First-principles data

formula  space group  system  theory  remark  result
Ta₂N  #162  beryllium on the nitrogen site (Be_N), lowest-energy inequivalent site  PBEsol on r²SCAN geometries  not checked against measurements  solution energy of Be relative to bulk Be and N₂ 4.12 eV
gallium zinc oxide (amorphous, 2 Ga per 1 Zn)  -  O atom (bonded to 3 Ga; 3.05 Å from the defect) at interstitial H (charge -1; as a hydroxyl; nearest metals Ga at 2.4 Å, Ga at 2.5 Å, Ga at 2.6 Å, Ga at 2.8 Å and Zn at 3.0 Å)  HSE06 on r²SCAN geometries  such values missed their lab check; a learned potential made the glass; metals trap two of the electrons; includes a lasting rearrangement of the glass  ¹⁷O NMR quadrupolar coupling parameter C_Q 6.16 MHz
amorphous-phase La₂Si₂O₇  -  reaction Si-O + CH3OH → Si-OCH3 + H-O of one molecule with one Si-O bond, at one 1.63 Å bond picked for a low transition state and for a low product, with the attacked Si bonded to 4 O, and the leaving O to 1 Si and 2 La at angles of 100° and 130° to the bond  r²SCAN+rVV10  barely checked against measurements; a learned potential made the glass; other bonds change too; probably about 0.2 eV too low, to judge by coupled cluster on molecules; the search is unsure in glasses with a metal; the highest of 2 saddles; includes the molecule's move from another atom, where it may react more easily  transition-state energy above the molecule's lowest state beside the bond 0.25 eV
layered hexagonal (held flat) AlN with Mg on 8.33% of the cation sites and Zr on 8.33% of the cation sites  -  clamped to the wurtzite phase's (0001) plane at -2% biaxial strain, one quasi-random Al40Mg4Zr4N48 cell  r²SCAN+rVV10  not checked against measurements  a-axis length 3.111 angstrom; lattice parameter c 4.624 angstrom
ZrO₂(-111) (monoclinic, hydroxylated, bridging OH at 4.5 nm⁻²)  -  C atom (bonded to 2 H, C and P) of intact adsorbed BuPO3H2, adsorption density 0.75 nm⁻²  r²SCAN on r²SCAN+rVV10 geometries  at best metastable, as a reacted form is lower  ground-state Bader charge of C -0.62 e; final-state Bader charge of C, including the core-hole charge -1.39 e; number of electrons gained by the adsorbate on core-hole formation from Bader analysis, which overestimates the charge transfer 0.11
initially clean Mo(100) after adsorption of 2.5 F atoms per nm²  -  lateral cell area of 0.79 nm²  r²SCAN+rVV10  r2SCAN+rVV10's magnetism here may be an artefact  back-bond scission count per cell 0
Ni₃Al  #221  P trapped at a vacancy of Al, P adjacent to 12 Ni  RPBE on rescaled r²SCAN geometries  not checked against measurements; run without spin, though r2SCAN would give the crystal moments  Eb of interstitial P to the vacancy (no ZPE, Eb > 0 for attraction) 3.15 eV; P–vacancy binding energy (relative to interstitial P, positive for attraction, with r2SCAN ZPE correction) 3.21 eV
alpha-Al₂O₃  #167  nitrogen–yttrium complex (N_O–Y_Al), charge 0, spin 1/2, about C1 symmetry, nucleus: Al with 5 O at 1.83 to 1.99 Å and 1 N at 1.92 Å, 1.92 Å from the atom with the most spin  r²SCAN on HSE06 geometries  the sign means little, as η is near 1  aluminum-27 nuclear quadrupole coupling eQV_zz/h 4.21 MHz
NH₂/NH-terminated β-Si₃N₄(0001) (6.0 and 6.0 nm⁻², respectively)  -  etch step (*N)2(*NH)Si(NH2) + HF(g) → (*N)(*NH)SiF(NH2) + *NH (HF breaking the Si-N back bond (to *N), with a neighbouring group of the surface as the proton's relay), lateral cell area of 1.50 nm²  ωB97M-V//r²SCAN+rVV10 with a CCSD(T) cluster correction  r2SCAN+rVV10 missed its lab check on barriers  transition-state energy relative to the final state, ETS − EFS 1.62 eV
α-quartz SiO₂  -  boron–lithium complex (B_Si–Liᵢ), lowest-energy structure taken separately for each charge  DD-r²SCAN  not checked against measurements  relaxation volume ΔV_rel of the 0 charge state -10.3 Å3; biaxial strain coefficient of the formation energy, (001) plane, tensile strain positive, charge state q = 0 28 meV/%; strain sensitivity of the defect formation energy under [100] uniaxial tensile stress, signed minimum over orientations (q = 0) 0 meV/%; rate of change of the formation energy with uniaxial-stress tensile strain along [100], q = 0, highest value over orientations 18 meV/%
the aqueous cleavage of the B-O bond of B(OH)F-OSi(OH)3 (a cluster model of borosilicate glass) by H2PO4⁻  -  3 further explicit waters, etchant at 1 mol/L, associative path  PBE0-D3(BJ)/SMD//B3LYP-D4  this method missed its lab check; the change with temperature is unreliable  log10 of the per-bond transition state theory rate in s⁻¹ at 80 °C in 1 M etchant 6.6; log10 of the per-bond transition state theory rate in s⁻¹ at 160 °C in 1 M etchant 7.5
monoclinic HfO₂  #14  magnesium–tantalum complex (Mg_Hf–Ta_Hf), charge -2, spin 1/2, about C1 symmetry, nucleus: Ta with 7 O at 1.98 to 2.25 Å, part of the defect and with the most spin  PBEsol on HSE06 geometries  -  Voronoi spin population of the atom 0.534 electrons
O-deficient site (V_O) with 2 H added, close to the a-HfO₂/a-InGa₃Zn₂O₈ interface  -  z = 0.7 Å into amorphous InGa₃Zn₂O₈, with z = 0 at interface 1  r2SCAN meta-GGA  one site in one model; one charge is only metastable; the passivant doesn't stay bonded at the defect; includes a wider rearrangement of the stack; the same calculation in HSE06 missed its lab check  (+4/+3) charge transition level above the a-InGa₃Zn₂O₈ VBM 2.89 eV
Cl-passivated Ge(111) slab, one Cl per top Ge atom, with 1.6 Cl per square nanometre adsorbed on it  -  removal of one surface atom as GeCl4(g), lateral cell area of 1.25 nm²  r²SCAN+rVV10  not checked against measurements; a rebuilt layer, which a real surface needn't reach; an upper bound  energy cost of removal at the easiest site found, with any ligands abstracted from the surface 1.59 eV
reaction 2 Co(acac)3(g) + 9 Al(CH3)3(g) → Co2Al9(s) + 9/2 CH3CHCH2(g) + 15/2 C2H4(g) + 12 CO(g) + 33/2 CH4(g)  -  acac: acetylacetonate  optB88-vdW//rev-vdW-DF2  this method missed its lab check, putting depositions too far uphill  reaction energy (electronic) 10.66 eV; Gibbs reaction energy at 200 °C, all gases at 1 bar each -9.08 eV; Gibbs reaction energy at 300 °C, all gases at 1 bar each -12.89 eV; Gibbs reaction energy at 400 °C, all gases at 1 bar each -16.61 eV
hexagonal La₂O₃  #164  aluminum–zirconium complex (Al_La–Zr_La), charge -1, C1 symmetry, local vibrational mode: the highest of 4 found about its light atoms, mainly a stretch of O-Al  RPBE at r²SCAN's lattice  its lab check passed, but had no case like this  harmonic vibrational frequency 705 cm^-1
BH₂F on Rh(100)  -  -  r²SCAN+rVV10//rev-vdW-DF2  the same calculation in rev-vdW-DF2 missed its lab check; some starts fell apart, so it may be short-lived  E_ads (negative if bound) -0.14 eV; ΔE_form with BH₃, HF and H₂ gases as the energy reference -1.57 eV
diamond cubic Si  #227  selenium–selenium complex (Se_Si–Se_Si), lowest-energy structure taken separately for each charge  HSE06 hybrid DFT  -  relaxation volume ΔV_rel of the 0 charge state 8.6 Å3; biaxial strain coefficient of the formation energy, (001) plane, tensile strain positive, charge state q = 0 -66 meV/%; strain sensitivity of the defect formation energy under [110] uniaxial tensile stress, signed minimum over orientations (q = 0) -46 meV/%; rate of change of the formation energy with uniaxial-stress tensile strain along [110], q = 0, highest value over orientations -16 meV/%
reaction AlH2(EtCp)* → AlH2* + (EtCp)* on Al-terminated Ni2Al3(10-11)  -  -  RPBE//rev-vdW-DF2  an adsorbate's ring lies on the surface, and has nearly left its metal; the top lies below the separated reactants or products  activation energy from the adsorbed reactant -0.10 eV
second transition state in the aqueous oxidation of the Si-H bond of SiH2(GeH3)-H (a cluster model of SiGe) by H2O2 with F⁻  -  3 further explicit waters, etchant at 1 mol/L, its parts already together, multistep oxidation; at this point: H-O forms, Si-H breaks, O-O breaks and H transfer  B3LYP-D4/C-PCM  -  Si–H distance to the leaving group 1.562 angstrom; imaginary frequency magnitude 698 cm^-1
wurtzite AlN with Zn on 16.7% of the cation sites and Zr on 16.7% of the cation sites  -  (0001) film at -2% biaxial strain, one quasi-random Al32Zn8Zr8N48 cell, uniform polarization reversal through the layered hexagonal structure  DFT-LDA  not checked against measurements  switching barrier Eb 420.7 meV per formula unit; end-point energy difference of the switching path (final minus initial) at fixed dopant arrangement -8.0 meV per formula unit; half the switched polarization along c 131.5 μC cm⁻²
cubic Y2O3  Ia-3  Al on Y's site next to Al on Y's site, charge +1, spin 1/2, on the Y site with 6 O at a mean 2.28 Å and the Y site with 6 O at a mean 2.28 Å, about C1 symmetry, nucleus: Y with 6 O at 2.22 to 2.38 Å, 4.68 Å from the atom with the most spin  PBEsol on HSE06 geometries  a lower, rearranged state exists  Voronoi spin population of the atom 0.005 electrons
clean Cu(110)  -  band of the umbrella of CH3 bonded to N (mixed with the antisymmetric deformation of CH3 bonded to Si; 2 modes per cell) at the reacting site after the step SiMe3(NMe2) → SiMe3* + NMe2*, lateral cell size 1.1 nm²  r²SCAN+rVV10  such values missed their lab check in r2SCAN+rVV10; the product may have lower forms  min. harmonic freq. in the band 1403 cm^-1; harmonic vibrational frequency of the band's highest mode 1426 cm^-1
a free-standing (001) film of 2 cation layers cut from antipolar orthorhombic (Pbca) Hf0.5Zr0.5O2  -  indexed on a 10.0 × 5.2 × 5.1 Å cell, Hf and Zr in alternate planes, bare  PBEsol on r²SCAN+rVV10 geometries  not checked against measurements; the film left that phase as it relaxed, and what it became depends on the search  slab energy in excess of the bulk crystal divided by the total area of both surfaces 1.198 J/m2; ΔE vs. bulk monoclinic (P21/c) 1022.3 meV per cation; magnitude of the vacuum-level step across the film 0.00 eV